DFT results

When Sc3In2Te6 [C2/m] is calculated with r²SCAN, the enthalpy of formation is -1.1 eV/atom.
When a nanosheet of BSe [R-3m, no. 166] (number of layers: 4) is calculated with HSE06+D3(BJ), the calculated minimum vertical band gap is 3.756 eV.
When a neutral Mg monovacancy (next to 6 Mg and 6 Sc) in Sc4Mg5 [I4/mmm, no. 139] (calculated in a cell of 27 atoms) is calculated with BEEF-vdW (remark: doubtful: the average over energy may be far from the value at the Fermi level itself, and can even change the other way), the DOS near EF (about ±0.4 eV) is 1.076 states/eV per atom.
When Sn-site Bi in SnCuAg2S4 [I-4, no. 82] (1 of 4 replaced) is calculated with BEEF-vdW, the DOS near EF (about ±0.4 eV) is 0.624 states/eV per atom.